Calculated properties

* initially bare Si(100), with buckled dimers (p(2×2)), after adsorbing 1.7 F per nm², 1.18 nm² cell: r2SCAN+rVV10 (remark: from a provisional projection) bond-averaged F-Si ICOHP for added F atoms with Si coordination number 1 -8.02 eV, mean F-Si bond order (ICOBI) for added F bonded to 1 Si 0.65
* 4H-SiC(0001) surface with one OH on every topmost Si atom, after substitution of F for 3.1 OH per nm², 0.98 nm² cell: r2SCAN+rVV10 (remark: from a provisional projection; on the hexagonally stacked one of this polytype's two terraces; the starting surface has a lower form) bond-averaged F-Si ICOHP for added F atoms with Si coordination number 1 -8.72 eV, mean F-Si bond order (ICOBI) for added F bonded to 1 Si 0.66
* amorphous Si3N4 with NH2 and NH (rearranged, 0.9 HF adsorbed per nm²), 1.16 nm² cell: r2SCAN+rVV10 (remark: a rebuilt layer, which a real surface needn't reach; from a provisional projection; one patch of a glass that a learned potential made) bond-averaged F-Si ICOHP for added F atoms with Si coordination number 1 -8.74 eV, mean F-Si bond order (ICOBI) for added F bonded to 1 Si 0.65
* initially bare α-quartz SiO2(0001), closed by siloxane bridges, after adsorbing 0.7 HF per nm², 1.44 nm² cell: r2SCAN+rVV10 (remark: a rebuilt layer, which a real surface needn't reach; from a provisional projection) bond-averaged F-Si ICOHP for added F atoms with Si coordination number 1 -9.29 eV, mean F-Si bond order (ICOBI) for added F bonded to 1 Si 0.70